Computed values

## wurtzite AlN [P63mc], Ga on Al's site next to a vacancy of N, net spin 1 μB at charge +2 and 0 μB at charge +1
HSE results
remark: such values missed their lab check
photoluminescence linewidth at 0 K for recombination of a conduction-band electron with the defect in charge state +2: 0.53 eV